HISS predicts that the zirconium cobalt silicide Zr2CoSi2 in C2/m (uniaxial strain ∥ [010]: -0.8%) has a calculated electronic band gap of 0.00 eV.